Crystal; Space group; Theory; Result
monoclinic Ge1 O5 Sr1 Zr1; C2/c; r²SCAN; "mean force-constant self-term for Sr 115 N/m; mean force-constant self-term for Zr 359 N/m; mean force-constant self-term for Ge 569 N/m; mean force-constant self-term for O 225 N/m"
Al2CrO5; C2/c; r²SCAN+U; "mean force-constant self-term for Al 313 N/m; mean force-constant self-term for Cr 448 N/m; mean force-constant self-term for O 280 N/m"